Formula; Space group; Theory; Result
Ag4AuF; P4/mmm; DFT (r2SCAN); "plasma energy ħω_p 6.23 eV; r.m.s. Fermi speed 10.9 ×10⁵ m/s; bulk resistivity × electron mean free path 14.6 ×10⁻¹⁶ Ω m²; lowest plasma frequency ω_p 2.79 eV; largest principal value of ω_p 7.37 eV; ρλ product along the best axis 10.6 ×10⁻¹⁶ Ω m²"
CaAgTi(PO4)3; R3c; r2SCAN shifted to the HSE06 gap; "ordinary refractive index at 589 nm 5.19; n_c(589 nm) 5.39"